DFT results

## AlNi4Ge3 [Im-3m]
DFT-r2SCAN results
volume: 12 Å³/atom

## Ge5Si2C [P3m1], -1.5% uniaxial strain along [11-20]
DFT-r2SCAN results
lowest optical phonon at the zone centre (negative if imaginary): 62.97 cm⁻¹

## Pt2Te [P63/mmc]
HISS results
calculated band gap: 0.0 eV

## AlInO2 [Pna21]
DFT-HSE06 results
formation energy: -2.1 eV/atom

## CuAgAsO4 [I-4], +4.5% shear strain between [100] and [001]
LDA+U results
largest spin moment on one atom: 0.577 μB
energy relative to the unstrained cell: 1.621 meV/atom
shear stress: 0.906 GPa

## TiZr2Si2 [P4/mbm]
DFT-PBEsol results
bulk modulus: 147 GPa

## Sr2Ir2GaSi [P4mm]
DFT-PBEsol results
density of states within about 0.4 eV of the Fermi level: 0.479 states/eV per atom

## CaSbN [P21/m]
PET-OMAD-S (machine-learned potential) results
volume: 20 Å³/atom